| compound | symmetry | system | theory | remark | result |
|---|---|---|---|---|---|
| BaFe4Sb12 | Im-3 | - | DFT (PBE) | - | total magnetic moment per atom 0.1 Bohr magnetons per atom |
| sodium tetraselenophosphate | No. 217 | in the Na3SbSe4 lattice | DFT (r2SCAN) | - | lowest optical phonon frequency at Γ (imaginary shown as negative) 51.77 cm⁻¹ |
| tetragonal K2SnBr6 | P4/mnc | +2.4% biaxial strain in the (001) plane, other dimensions held | PBE+D3 | - | strain-induced change in total energy 3.644 meV per atom; average in-plane normal stress (+ tensile, − compressive) 0.689 GPa |
| Ni3RuSi8 | No. 65 | - | PET-OMat-S (machine-learned potential) | - | ΔH_f -0.4 eV/atom |
| Mo2S2SeTe | No. 156 | - | DFT (LDA) | - | theoretical bandgap energy 0.3 eV |
| CoMnSrAs2 | No. 119 | - | DFT (LDA) | - | total magnetic moment per atom 0.2 Bohr magnetons per atom |
| TiHI | P63/mmc | - | SevenNet-0 (machine-learned potential) | - | lowest optical phonon frequency at Γ (imaginary shown as negative) -60.06 cm⁻¹ |
| MnSbO3 | No. 160 | - | MACE-MPA-0 (machine-learned potential) | without LO-TO splitting | highest-frequency Γ mode without LO–TO splitting 564 cm⁻¹ |